Simulation summary

[PBE+U] orthorhombic CdZnV2O7 (Ima2): formation energy = -2.03 eV/atom
[WC] hexagonal Pd3Si2 (P-6m2) (remark: doubtful: it includes the strain energy of another functional's geometry): formation energy = -0.41 eV/atom
[SCAN] trigonal In3Ga3N4As2 (P3m1) (remark: doubtful: it includes the strain energy of another functional's geometry): formation energy = -0.09 eV/atom
[DFT-r2SCAN] orthorhombic WMoTe4 (Pmn21) (remark: doubtful: it includes the strain energy of another functional's geometry): formation energy = -0.17 eV/atom
[DFT-PBEsol] trigonal In3Ga2AlAs6 (P3m1): formation energy = -0.24 eV/atom
[MACE-MPA-0 (machine-learned potential)] monoclinic IrPd2NiGe4 (Pm): formation energy = -0.37 eV/atom
[PBE+rVV10L] monoclinic Zr2Cr2WRe (C2/m) (remark: doubtful: it includes the strain energy of another functional's geometry): formation energy = -0.17 eV/atom
[PBE+D3(BJ)] monoclinic SnPtS4 (P2/m): formation energy = -0.52 eV/atom
[MACE-MPA-0 (machine-learned potential)] tetragonal LuNi2B2Ge (I4/mmm) (remark: doubtful: it relaxed to a cell whose proportions differ from the given one's by over 8%): formation energy = -0.13 eV/atom
[rVV10] trigonal Ge2SbInS5 (P3m1): formation energy = -0.45 eV/atom
[DFT-PBE] monoclinic Ti2MoIrSi4 (Pm): formation energy = -0.51 eV/atom
[DFT-PBEsol] tetragonal MnCuZnAl (P4mm) (remark: doubtful: it includes the strain energy of another functional's geometry): formation energy = -0.11 eV/atom
[PET-MAD-S 1.6 (machine-learned potential)] hexagonal ScV2N2Br (P-6m2): formation energy = -1.11 eV/atom
[SevenNet-l3i5 (machine-learned potential)] tetragonal Cr2Au (I4/mmm): formation energy = 0.11 eV/atom
[DFT (LDA)] tetragonal La2MnCoSi2 (P-4m2) (remark: doubtful: it includes the strain energy of another functional's geometry): formation energy = -0.59 eV/atom
[PET-OMAD-S (machine-learned potential)] ZnSnN2 (R3m): formation energy = 0.02 eV/atom